Compound & Theory & Shortest film–substrate distance [Å] & Dipole-induced potential shift at the interface [eV] \\
\hline
KTbS₂ (10-11) with a CoPt (100) overlayer & r2SCAN+rVV10 & 2.29 & 1.28 \\
Ta₃I₇ (001) with a PtAl (100) overlayer & r2SCAN+rVV10 & 2.81 & -0.13 \\
P3112 V6C5(0001) on F-43m ZnTe(111)B & r2SCAN+rVV10 & 2.01 & 0.93 \\
Pm-3m CoGa(110) on Pca21 HfO2(110) & r2SCAN+rVV10 & 1.93 & 1.33 \\
C2/c Cu6Sn5(100) on Cmcm SnSe(111) & r2SCAN+rVV10 & 2.39 & 0.28 \\
rhombohedral BaTiO₃ (11-20) with a NbAs₂ (001) overlayer & r2SCAN+rVV10 & 2.01 & 0.25 \\
CuBr (110) with a Ti₃AlN (110) overlayer & r2SCAN+rVV10 & 2.55 & -0.21 \\
InGaAs₂ (001) [zincblende (100)] with a SrNb₄O₆ (001) overlayer & r2SCAN+rVV10 & 1.96 & -2.36 \\